r²SCAN+rVV10 run on Y8Te4Se3S in R-3m finished: number of electrons in occupied 4d states per Y atom = 2.2, number of electrons in occupied 5s states per Te atom = 1.6, centroid of the occupied Te 5s PDOS (EF = 0) = -12.67 eV, number of electrons in occupied 5p states per Te atom = 4.6, centroid of the occupied Te 5p PDOS (EF = 0) = -4.25 eV, number of electrons in occupied 4p states per Se atom = 4.5
r²SCAN+rVV10 run on Tl6I3ClF2 in C2/m finished: number of electrons in occupied 3p states per Cl atom = 5.4, barycentre of the filled part of the Cl 3p band referenced to the valence band edge Ev = -2.86 eV, number of electrons in occupied 2p states per F atom = 5.6, barycentre of the filled part of the F 2p band referenced to the valence band edge Ev = -3.35 eV